cubic Ni4AlGe3 (Im-3m) by r²SCAN+rVV10 → density of states within about 0.4 eV of the Fermi level 0.368 states/eV per atom, energy of mixing from NiAl and NiGe in the Pm-3m structure -1.210 meV/atom
cubic FeNi2Ge (Fm-3m) by HSE06 → bulk modulus 185 GPa
monoclinic ZrS3 (zirconium trisulphide) (P2_1/m), -1.5% [010] uniaxial strain by PET-OMat-S+D3(BJ) (machine-learned potential) → volume 20.0 Å³ per atom
tetragonal ordered TaW0.5Mo0.5 (P4mm) by PBEsol → elastic Debye temperature 337.2 K
tetragonal CoNiCu2 (I-4m2) by HSE06 (remark: doubtful: the cells may be in different spin or electronic states, so their differences needn't come from the stated change) → volume 12.1 Å³ per atom
rhombohedral SrThBr6 (R-3), (0001)-plane biaxial strain: +2% by r2SCAN → static dielectric constant 7.1
MnInNO (Pmc21) by LDA (remark: not the ground state) → magnetic moment 1.21 μB per atom
orthorhombic Mg2Rh3In (Cmmm), -1.5% [100] uniaxial strain by PET-OMat-S (machine-learned potential) → volume 15.7 Å³ per atom
hexagonal Zr3RhAl3Sn2 (P-62m) by r2SCAN → calculated band gap 0.00 eV
monoclinic Ca2Pb3O8 (C2/m), P = 5 GPa by PBEsol → volume 14.5 Å³ per atom
Xe (P63/mmc), at 3 GPa by vdW-DF3-opt1 → volume 42.1 Å³ per atom
trigonal AgAlSe2 (silver aluminium diselenide) (P3m1) by PBEsol → formation energy -0.53 eV per atom